tetragonal Mo$_{2}$N, r2SCAN structure by HSE06 + Boltzmann transport with a constant mean free path (remark: not checked against measurements; the lattice has imaginary phonons at 295 K in one or more functionals) => orbital contribution to the transverse MR ratio (3-axis avg., B·λ = 100 T·nm) 1.4 %, orbital contribution to the transverse MR ratio (3-axis avg., B·λ = 1000 T·nm) 44 %, longitudinal orbital MR (three-axis average, field × mean free path = 100 T nm) 0.71 %, longitudinal orbital MR (three-axis average, field × mean free path = 1000 T nm) 20 %
amorphous In-Ga mixed oxide with a molar In-to-Ga ratio of 1:1, O atom (bonded to 3 Ga; 3.00 Å from the defect) at interstitial H (charge +1; as a hydroxyl; nearest metals Ga at 2.3 Å, Ga at 2.3 Å, Ga at 2.5 Å, Ga at 2.9 Å and In at 3.2 Å) by r²SCAN (remark: not checked against measurements; a learned potential made the glass; without the cell's charged background, about 0.2 eV higher per unit of positive charge; with the core hole its sign may differ) => initial-state O 1s core-level binding energy shift relative to the O average in the defect-free film 0.36 eV, defect-induced initial-state shift in the O 1s binding energy of the same atom 0.34 eV
diamond cubic Si in Fd$\bar{3}$m, (Sn$_\text{Si}$–N$_\text{Si}$) defect complex, charge 0, spin 1/2, about C3v symmetry, nucleus: Si with 1 N at 1.87 Å and 3 Si at 2.36 to 2.43 Å, 3.61 Å from the atom with the most spin, mean of 3 alike by PBEsol on HSE06 geometries => spin-up minus spin-down electron count in the atom's Voronoi cell 0.034 electrons
amorphous SiO2 with 4.1 OH per nm², reaction O-H* + Ta(NMe2)5 → O-Ta(NMe2)4* + HNMe2 (Ta(NMe2)5 = pentakis(dimethylamido)tantalum) at a full inhibitor layer of bis(dimethylamino)dimethylsilane (bound by SiMe2(NMe2)2 + H* → SiC4H12N* + C2H7N; 2.1 per nm²), less one molecule per cell,, 1.45 nm² cell by r²SCAN+rVV10 (remark: not checked against measurements; one patch of a glass that a learned potential made; the reference layer relaxed to a lower form; the slab has a lower form) => TS energy relative to separated reactants -0.39 eV, activation energy from the adsorbed state 0.46 eV, E$_{TS}$(inhibited) − E$_{TS}$(uninhibited), each at its best site 0.83 eV, reaction energy from the separated reactants to the adsorbed products -1.09 eV, overall energy change of reaction from isolated reactants to isolated products -0.52 eV
Na in Im-3m, r2SCAN structure by HSE06 => product of bulk resistivity and electron mean free path, ρ₀λ, for constant mean free path 14.3 ×10⁻¹⁶ Ω m²
reaction Mo(N(CH3)2)4* → Mo(CH3NCH2)(N(CH3)2)3* + H* on Mo(321) by optB88-vdW//rev-vdW-DF2 (remark: this method puts whole depositions too far uphill) => energy of reaction with all species adsorbed separately -0.81 eV
free pair of neutral fluorine and rubidium atoms, lowest electronic state found, the interaction energy over the bare nuclei's repulsion by scalar-relativistic r²SCAN (remark: not checked against measurements) => screening function at r = 1 Å 0.0104, screening function at r = 1.1 Å 0.00703, screening function at r = 1.2 Å 0.00475, screening function at r = 1.3 Å 0.00310, screening function at r = 1.4 Å 0.00181, screening function at r = 1.5 Å 0.000766
bare TiN(100) slab, reaction [C4H9S]* + MoCl5 → Cl* + [C4H9S]MoCl4 at a full inhibitor layer of butanethiol (bound by BuSH → C4H9S* + ½ H2; 5.6 per nm²), less one molecule per cell,, 1.78 nm² cell, gas at 10 Pa by transition-state theory on rev-vdW-DF2//r²SCAN+rVV10 (remark: not checked against measurements; from a constrained structure, not a true saddle; other bonds change too; the adsorbed precursor is ionized, so this holds only at about one per cell; the reference layer relaxed to a lower form; the top may be a constrained point on the way into the layer; with estimated vibrations) => log10 of the net rate per site in s⁻¹ at 250 °C, for this reaction in the absence of competing ones -2.0, log10 of the net rate per site in s⁻¹ at 400 °C, for this reaction in the absence of competing ones -1.8, log10 of the net rate per site in s⁻¹ at 550 °C, for this reaction in the absence of competing ones -1.6
atomic N adsorbed on hydroxylated monoclinic HfO2(-111), with 2.3 terminal OH, 2.3 bridging OH and 2.3 H2O per nm², coverage 0.76 per nm², reacted: NOH2 (with H2O from the surface, on Hf) by RPBE-D3//r²SCAN+rVV10 (remark: not checked against measurements; other products may be lower) => reactive adsorption energy E$_{ads}$ vs. gas-phase adsorbate (more negative = stronger binding) -2.15 eV
the gas-phase dissociative electron attachment e⁻ + AlMe2(OEt) → AlMe2 + OEt⁻ by r²SCAN-D4//ωB97X-D3(BJ) (remark: not checked against measurements) => thermodynamic threshold energy at 0 K 3.19 eV
clean (0001) surface of ruthenium, F atom (in F5Mo; bonded to Mo) of the adsorbed product of the step MoF6 → MoF5* + F*, coverage 0.99 per nm² by PBEsol ΔSCF on r²SCAN+rVV10 geometries (remark: its lab check passed, but had no case like this; the product may have lower forms) => F 1s XPS peak position on a Fermi-referenced binding-energy scale calibrated with one measured line 683.98 eV
rutile TiO$_{2}$ supercell (8 formula units) with 1 Zn and 2 Ta substituting for Ti atoms, lowest arrangement found, stress-free, space group Immm, the ideal rutile cell's axes a ≤ b by LDA (remark: the same calculation in r2SCAN+rVV10 missed its lab check; functionals disagree on whether it's polar; undoped rutile TiO2 comes out much too soft) => soft-mode frequency (E ∥ a) 36 cm⁻¹, frequency of the b-polarised soft phonon 36 cm⁻¹, soft-mode frequency along the c axis 102 cm⁻¹, relative contribution of the soft mode to the lattice dielectric constant along a 0.74, b-axis soft-mode contribution normalized to the b-axis ionic dielectric constant 0.74, fractional soft-mode contribution to ε$_{ion}$ along c 0.40
oxygen vacancy in Ru(0001)/a-Al$_{2}$O$_{3}$/Ru(0001) stack, 7.1 Å from the electrode's outer plane at interface 1, in the amorphous Al2O3, at a site bonded to 3 Al, 10.5×10¹³ per cm² by HSE06 (remark: one site in one model; run without spin) => electrons donated by the defect to the electrode (Bader) 1.14, minimum Al-Al distance across the vacant site 3.35 Å
wet chemical oxidation of the Ge-Te bond in GeTe (cluster model GeH$_{2}$(OH)-TeGeH$_{3}$) by aqueous H$_{2}$O$_{2}$, 3 further explicit waters, etchant at 1 mol/L, multistep oxidation by PBE0-D3(BJ)/SMD//B3LYP-D4 (remark: this method missed its lab check) => relative Gibbs energy of TS4 (2 H transfers, 25 °C, separated reactants taken as zero) -131.8 kJ/mol, Gibbs energy of the fourth intermediate relative to the separated reactants (with the bond whole after the oxidant has split, 25 °C) -145.7 kJ/mol, Gibbs energy of the fifth transition state relative to the separated reactants (Ge-O forms, Ge-Te breaks and Te-O breaks, 25 °C) -118.1 kJ/mol, relative Gibbs energy of the post-reaction complex (25 °C, separated reactants as zero) -209.5 kJ/mol
the gas-phase ligand exchange NbBr5 + Si2H6 → NbHBr4 + SiH3SiH2Br by CCSD(T)//ωB97X-D3(BJ) (remark: not checked against measurements) => ΔH$_{rxn}$ at 298 K 13.4 kJ/mol
gaseous AlMe2(NMe2) by PBE0-D3(BJ) => electric dipole moment 0.16 D, ε$_{HOMO}$ -6.14 eV, calculated HOMO-LUMO separation 5.76 eV, E$_{ZPVE}$ 402.3 kJ/mol, standard molar entropy at 298 K 404 J/(mol K), ω of the strongest IR band (harmonic) 2974 cm⁻¹